First-principles data

| crystal | space group | system | method | result |
|---|---|---|---|---|
| PbSnTe2 | P4/mmm, tetragonal | +1.5% uniaxial strain along [100] | DFT-PBEsol | min. optical phonon freq. at Γ (imag. as negative) -26.65 1/cm |
| SrAl2HfO6 | P4/mmm, tetragonal | - | MACE-MPA-0 (machine-learned potential) | B0 184 GPa |